L12 MnPt3 in Pm-3m by Meep, on r2SCAN -> wire-grid polarizer extinction ratio at 248 nm 20.1 dB, WGP transmission T (λ = 248 nm) 48 %
SrIrAs2 in Cmcm by Meep, on r2SCAN -> wire-grid polarizer extinction ratio at 248 nm 31.0 dB, WGP transmission T (λ = 248 nm) 44 %